Calculations on a magnesium hydroxide/Mo0.75W0.25Se2 van der Waals heterostructure with r2SCAN+rVV10 yield a binding energy per unit area of 14.1 meV/Å², a vertical distance between the layers of 2.68 Å and an interface dipole of -0.115 eV.
Calculations on a gallium(II) sulfide/Bi2Te2S van der Waals heterostructure with r2SCAN+rVV10 yield a binding energy per unit area of 13.0 meV/Å², a vertical distance between the layers of 3.51 Å and an interface dipole of -0.0378 eV.